DFT results

According to SevenNet-0 (machine-learned potential), VZrC2 in R-3m has an E_form of -0.59 eV per atom.

At the PBE+D3(BJ) level, cubic SrF2 in Fm-3m (-2.4% biaxial strain in the (001) plane) shows a ΔE vs. the undeformed cell of 8.288 meV atom⁻¹ and an average in-plane stress (σ_xx + σ_yy)/2 (tensile > 0) of -3.346 GPa.